Simulation summary

cubic antiperovskite BiCa3N was studied in derived from AMSET without the carriers' screening of phonons (r2SCAN's bands fitted to HSE06's, with spin-orbit coupling), and from the phonons' Boltzmann equation (r2SCAN), where its peak p-type ZT at 600 K with the lattice thermal conductivity scaled from 300 K equals 0.141.